DFT results

Ti5SnIn2O2 (space group I4/mmm, no. 139); DFT-LDA (remark: doubtful: it includes the strain energy of another functional's geometry); energy of mixing from Ti3InO and Sn3InO in the Pm-3m structure: -5.125 meV/atom